{"compound": "As6GaIn6P", "space_group": "Imm2", "system": "magnesium dopant on an indium site (site 4 of 6), 1-in-12 replacement", "method": "LDA", "remark": "doubtful", "net spin moment of the cell [μB]": 0.000, "largest spin moment on one atom [μB]": 0.000}